DFT results

[r²SCAN+rVV10] KLaSe4Si (space group #4), at T = 300 K: frequency below which heat is carried (50%) = 25 cm-1, frequency below which heat is carried (90%) = 133 cm-1
[r²SCAN+rVV10] MoS3SeW (space group #156), at T = 600 K: frequency below which heat is carried (50%) = 99 cm-1, frequency below which heat is carried (90%) = 145 cm-1
[DFT (r2SCAN)] AlCdGd3S7 (space group #173), at T = 600 K: frequency below which heat is carried (50%) = 33 cm-1, frequency below which heat is carried (90%) = 85 cm-1
[DFT (r2SCAN)] Cl2O3SiSr2 (space group #87), at T = 300 K: frequency below which heat is carried (50%) = 39 cm-1, frequency below which heat is carried (90%) = 156 cm-1
[DFT (r2SCAN)] Gd2MoO6 (space group #142), at T = 300 K: frequency below which heat is carried (50%) = 97 cm-1, frequency below which heat is carried (90%) = 458 cm-1
[DFT (r2SCAN)] Sr3Ga3Ge2SbO14 (space group P321), at 600 K: frequency below which heat is carried (50%) = 60 cm-1, frequency below which heat is carried (90%) = 319 cm-1
[DFT (r2SCAN)] CoV3 (space group #223), at T = 300 K: frequency below which heat is carried (50%) = 175 cm-1, frequency below which heat is carried (90%) = 265 cm-1
[r²SCAN+rVV10] AlInSrTe4 (space group #125), at T = 600 K: frequency below which heat is carried (50%) = 30 cm-1, frequency below which heat is carried (90%) = 71 cm-1
[r²SCAN+rVV10] Ba3SmInS6 (space group R-3c), at 300 K: frequency below which heat is carried (50%) = 35 cm-1, frequency below which heat is carried (90%) = 125 cm-1
[r²SCAN+rVV10] NaPSr (space group #189), at T = 600 K: frequency below which heat is carried (50%) = 54 cm-1, frequency below which heat is carried (90%) = 159 cm-1
[DFT (r2SCAN)] B3 BeS, at T = 600 K: frequency below which heat is carried (50%) = 157 cm-1, frequency below which heat is carried (90%) = 266 cm-1
[r²SCAN+rVV10] TeSe2 (space group C2), at 300 K: frequency below which heat is carried (50%) = 36 cm-1, frequency below which heat is carried (90%) = 66 cm-1